Simulation summary

HSE06 on r²SCAN geometries run on amorphous In-Ga-Zn oxide (In:Ga:Zn = 4:1:1), O atom (bonded to 3 In and 1 Zn; 3.84 Å from the defect) at interstitial H (charge +1; as a hydroxyl; nearest metals In at 2.5 Å, Zn at 2.5 Å, In at 2.6 Å, In at 2.8 Å and In at 3.0 Å) (remark: such values missed their lab check; a learned potential made the glass; the sign means little, as η is near 1) finished: quadrupole coupling C_Q of ¹⁷O = 2.77 MHz
HSE06 on r²SCAN geometries run on amorphous InZnO_x (In/Zn = 2/1), O atom (bonded to 4 In; 2.67 Å from the defect) at an O vacancy with one H 2.5 Å away (charge -1; as H on metal; the missing O was bonded to 4 In; the metals nearest to the vacant site are In at 1.6 Å, In at 1.9 Å, In at 2.4 Å, In at 2.6 Å and Zn at 3.6 Å) (remark: such values missed their lab check; a learned potential made the glass; it may ionize in a larger cell; metals trap two of the electrons, and in HSE06 such forms are almost never as stable as charge +1) finished: quadrupole coupling C_Q of ¹⁷O = -2.31 MHz
HSE06 on r²SCAN geometries run on amorphous InGaZnO4, O atom (bonded to 1 In, 1 Ga and 1 Zn; 2.69 Å from the defect) at an O vacancy holding one H (charge -1; as H on metal; the missing O was bonded to 2 In and 1 Zn; nearest metals In at 1.8 Å, In at 1.9 Å, Zn at 2.2 Å, Ga at 2.8 Å and Ga at 3.0 Å) (remark: such values missed their lab check; a learned potential made the glass; the structure isn't a minimum in HSE06; it may ionize in a larger cell; metals trap two of the electrons, and in HSE06 such forms are almost never as stable as charge +1) finished: quadrupole coupling C_Q of ¹⁷O = 4.11 MHz
HSE06 on r²SCAN geometries run on a-InGaZnO (In:Ga:Zn = 2:3:1), O atom (bonded to 1 In, 1 Ga and 1 Zn; 3.30 Å from the defect) at an O vacancy (charge 0; the missing O was bonded to 1 In, 1 Ga and 2 Zn; nearest metals Ga at 1.3 Å, Zn at 1.8 Å, Zn at 1.9 Å, In at 2.4 Å and In at 3.3 Å) (remark: such values missed their lab check; a learned potential made the glass) finished: quadrupole coupling C_Q of ¹⁷O = 4.96 MHz
HSE06 on r²SCAN geometries run on a-InGaZnO (In:Ga:Zn = 2:1:2), O atom (bonded to 3 In; 2.09 Å from the defect) at interstitial H (charge +1; as a hydroxyl; nearest metals Zn at 2.5 Å, Zn at 2.6 Å, In at 2.8 Å, In at 2.8 Å and In at 3.2 Å) (remark: such values missed their lab check; a learned potential made the glass; includes a lasting rearrangement of the glass) finished: quadrupole coupling C_Q of ¹⁷O = 4.34 MHz
DFT (r2SCAN) run on a-InGaZnO (In:Ga:Zn = 1:3:6), O atom (bonded to 1 In and 2 Zn at 1.92 to 2.07 Å), defect-free, quenched sample 7 (remark: such values missed their lab check; a learned potential made the glass) finished: quadrupole coupling C_Q of ¹⁷O = 3.86 MHz, field-gradient asymmetry η = 0.57
LAK on r²SCAN geometries run on amorphous GaZnO_x (Ga/Zn = 1/2), O atom (bonded to 1 Ga and 2 Zn; 3.90 Å from the defect) at interstitial H (charge -1; as a hydroxyl; nearest metals Ga at 2.3 Å, Zn at 2.4 Å, Ga at 2.6 Å, Ga at 2.7 Å and Zn at 2.8 Å) (remark: such values missed their lab check; a learned potential made the glass; it may ionize in a larger cell; metals trap two of the electrons, and in HSE06 such forms are almost never as stable as charge +1; the sign means little, as η is near 1) finished: quadrupole coupling C_Q of ¹⁷O = -4.47 MHz
HSE06 on r²SCAN geometries run on amorphous InGaO_x (In/Ga = 1/5), O atom (bonded to 3 In and 1 Ga; 3.05 Å from the defect) at interstitial H (charge +1; as a hydroxyl; nearest metals Ga at 2.4 Å, Ga at 2.6 Å, Ga at 2.7 Å, In at 2.8 Å and In at 2.9 Å) (remark: such values missed their lab check; a learned potential made the glass) finished: quadrupole coupling C_Q of ¹⁷O = 2.56 MHz